According to ωB97M(2) with measured sublimation enthalpies and rev-vdW-DF2's formation energy of the solid, the reaction 5 TiF4(g) + 16 Si2Cl6(g) → Ti5Si3(s) + 19 SiCl4(g) + 10 SiCl2F2(g) (remark: the same calculation in ωB97M-V missed its lab check) has a reaction enthalpy at 298 K of -9.82 eV.
At the DFT (PBEsol) level, the band of the Si-O stretch of O bonded to Hf and Si (mixed with the Hf-O stretch of O bonded to Hf and Si; one mode per cell) at the reacting site before the step O-HfCl3* + O → O-HfOCl2* + Cl (earlier: HfCl4 binds at O-H and loses Cl as HCl) on Q³ α-cristobalite SiO₂(101) surface (4.9 SiOH nm⁻²) (1.6 nm² cell) (remark: not checked against measurements; rough, from few k-points) shows an infrared intensity (per cell, summed over both in-plane directions) of 260 km/mol.
At the DFT (r2SCAN) level, interstitial Fe (Feᵢ) in bixbyite Dy₂O₃ (remark: this charge state isn't settled) shows a Bader charge of the Fe atom (defect charge +4) of 1.66 e.
According to HSE06 on r2SCAN+rVV10 geometries, AlN with dual cation substitution by Mg (16.7%) and Ge (16.7%) in the layered-hexagonal (h-BN-type) phase, layers held planar (stress-free, one quasi-random Al32Mg8Ge8N48 cell) (remark: not checked against measurements) has a highest filled level relative to the wurtzite phase's (aligned at the anions) of 0.41 eV and a lowest empty level relative to the wurtzite phase's (aligned at the anions) of -0.08 eV.
At the LAK + Landauer transport level, O at the Σ5(001) twist GB in fcc Rh (interstitial, 2.77 solute atoms per nm²) (remark: the same calculation in r2SCAN missed its lab check on pure metals' clean boundaries; may not be converged) shows a specific resistance added to the clean boundary's of 0.016 fΩ m², a specific resistance of 0.391 fΩ m², a mean electron reflection probability of 48.4 % and a Landauer conductance per area of 1.238 ×10¹⁵ S/m².
According to hybrid DFT (HSE06), the H-H pair (Hᵢ–Hᵢ) in θ-Al₂O₃ (#12) (charge +1, spin 1/2, about C1 symmetry, nucleus: O with 4 Al at 1.82 to 2.00 Å, 2.25 Å from the atom with the most spin) (remark: this charge is never the stable one) has a net p spin on the atom (in its PAW sphere) of 0.022 electrons.
At the r2SCAN on HSE06 geometries level, the Mg-vacancy pair (Mg_Hf–V_O) in o-HfO₂ (#29) (charge -1, spin 1/2, on the O site with 3 Hf at a mean 2.10 Å, about C1 symmetry, nucleus: O with 4 Hf at 2.06 to 2.25 Å, 5.46 Å from the atom with the most spin) (remark: the electron may be partly the host's own; in a test radical the isotropic part was over 25% off the all-electron value) shows an isotropic ¹⁷O hyperfine coupling a of -12.4 MHz and an axial ¹⁷O hyperfine coupling b (A∥ = a + 2b) of -1.75 MHz.
According to optB88-vdW//rev-vdW-DF2, CH₂CHCHCH/Ir(100) (remark: the same calculation in rev-vdW-DF2 missed its lab check) has a formation energy (against CH4(g) and H2(g)) of 2.16 eV.
According to r2SCAN+rVV10, acetylacetone (enol) adsorbed on bare monoclinic ZrO2(001) (coverage 0.93 per nm², intact) (remark: the surface is metastable, as it has a lower form; at best metastable, as a reacted form is lower in r2SCAN+rVV10; a bond of the surface opens) has an adsorption energy (negative if bound) of -2.81 eV.
At the DFT (r2SCAN) level, In at the coincidence interface of Rh(111) with β-Si3N4(0001) (substituting for Rh 0.8 Å from the interface plane, one solute atom per 1.56 nm², matched at 25:3 surface cells, rotated by 30°, Si3N4 strained by 2% and 2%) (remark: not checked against measurements; an idealized interface, with no sites tried inside the Si3N4) shows a segregation energy from a substitutional site in bulk Rh (negative if bound) of -0.34 eV.
According to PBE0-D3(BJ) on r2SCAN+rVV10 geometries, the reaction Si-N + HBr → Si-Br + H-N of one molecule with one Si-N bond in glassy Si₄O₅N₂ (at one 1.73 Å bond picked as typical, with the attacked Si bonded to 2 O and 2 N, and the leaving N to 3 Si at angles of 123° and 125° to the bond) (remark: a learned potential made the glass) has a calculated gap of the cell at Γ (before the molecule comes) of 6.07 eV and a calculated gap of the cell at Γ (with the molecule beside it, before it reacts) of 6.14 eV.
According to rev-vdW-DF2//r2SCAN+rVV10, the reaction Zr(OCH3)3* + F* → Zr vacancy + ZrF(OCH3)3(g) at a top Zr atom (originally bonded to 6 F; already out on the surface, 6.4 Å from its lattice site) on F-terminated m-ZrO₂(-111) (18.0 F nm⁻²) (in a rebuilt form of the surface, 1.33 nm² cell) (remark: not checked against measurements; includes a rearrangement of the surface; the surface has many rebuilt forms, and lower ones may exist; the surface is metastable, as it has a lower form) has a desorption energy of the etch product of 2.62 eV.
At the DLPNO-CCSD(T)/CBS//B3LYP-D4 plus ωB97M-V/SMD solvation level, Si-H oxidation of SiH₂(OH)-H by H₂O₂(aq) (3 further explicit waters, etchant at 1 mol/L, multistep oxidation) (remark: this method missed its lab check) shows a Gibbs energy of the reactant complex relative to the separated reactants (25 °C) of 25.7 kJ/mol, a Gibbs energy of the intermediate relative to the separated reactants (adduct, 25 °C) of 90.6 kJ/mol, a Gibbs energy of the second transition state relative to the separated reactants (H-O forms, Si-H breaks, O-O breaks and H transfer, 25 °C) of 119.8 kJ/mol and a Gibbs energy of the product complex relative to the separated reactants (25 °C) of -435.2 kJ/mol.
At the LAK on r2SCAN geometries level, an H atom (neighbours Zn at 1.68 Å (which has 3 O), Zn at 1.70 Å (3 O); nearest O at 2.52 and 2.62 Å) at an O vacancy with one H 3.4 Å away (charge 0; as H on metal; the missing O was bonded to 1 Ga and 3 Zn; the metals nearest to the vacant site are Ga at 1.6 Å, Zn at 1.9 Å, Zn at 2.4 Å, Zn at 2.5 Å and Zn at 3.3 Å) in amorphous Ga-Zn oxide (Ga:Zn = 1:5) (remark: a learned potential made the glass; the structure isn't a minimum in HSE06; this form is never the stable one in HSE06) shows a net s spin on the atom (in its PAW sphere) of 0.001 electrons.
According to PBE0-D3(BJ)/SMD//B3LYP-D4, Ti–O bond cleavage in Ti(OH)₃-OTi(OH)₃ (a cluster model of TiO₂) by OH⁻ in aqueous solution (6 further explicit waters, etchant at 1 mol/L, hydrolysis) (remark: this method missed its lab check; the metal has fewer neighbors than in many solids, so may react far more easily than its film; the metal may hold too few waters; ωB97M-V's barriers on metals are below measured ones; forms with a further bridge, which can be much lower, were left out) has a Gibbs energy barrier at 25 °C (largest rise from the reactants or any minimum reached first) of 44.0 kJ/mol and a log10 of the Eyring rate per bond in s⁻¹ (25 °C, 1 mol/L of etchant) of 5.1.
According to hybrid DFT (HSE06), Co on Al's site in Al4Sb3As (P-43m) (an ordered alloy) (remark: not converged with the cell's size; spin-orbit coupling matters here, and is left out; less sure for a partly filled d or f shell; this method missed its lab check) has a transition level above valence band (0/-1) of 0.09 eV and a transition level below conduction band (0/-1) of 1.34 eV.